zinc-blende Ge₀.₅Si₀.₅ [F-43m], point defect Pd_Si; r²SCAN; Bader charge of the Pd atom in charge state +1: -0.43 e
monoclinic BiSbTe₃ [P2/m], point defect Pd_Sb, ordered phase of the alloy; r²SCAN+rVV10; Bader charge of the Pd atom in charge state 0: -0.01 e; Bader charge of the Pd atom in charge state -1: -0.06 e; Bader charge of the Pd atom in charge state -3: -0.28 e